Calculations on MgSc₂Si₂ in No. 127 with LAK yield an average DOS within approximately ±0.4 eV of the Fermi level of 0.319 states/eV per atom.
With DFT (LDA), we obtain for Cs₃RbMg₄P₄ in No. 107 (remark: doubtful: the result may owe much to the strain of another method's geometry) a theoretical Eg of 1.28 eV.
With DFT-HSE06, we obtain for a neutral Au antisite on the Ga site in Y₄AuGaO in No. 11 (28-atom cell, from the pure elements) (remark: doubtful: it includes the strain energy of another functional's geometry) an E_form of -0.14 eV.
Calculations on Al substituting for Si in Pt5PbSi in P4/mmm (1 in 4) with optPBE-vdW yield an average DOS within approximately ±0.4 eV of the Fermi level of 0.332 states/eV per atom.